| Crystal | Symmetry | Case | Theory | Result |
|---|---|---|---|---|
| Rb$_{3}$SbBr$_{6}$ | Fm-3m | - | DFT (r2SCAN) | average volume per atom 43.0 Å³/atom |
| SrCuO$_{2}$ | Cmmm | - | DFT (PBEsol) | bulk modulus 113 GPa |
| InAl$_{2}$C | P6$_{3}$/mmc | - | r2SCAN+D4 | ΔH$_{f}$ -0.07 eV per atom |
| LuTe | P-6m2 | cell parameters taken from HfTe | DFT (r2SCAN) | average nearest-neighbor distance 2.897 Å; mean distance between the lutetium site and the 6 closest atoms 2.897 Å |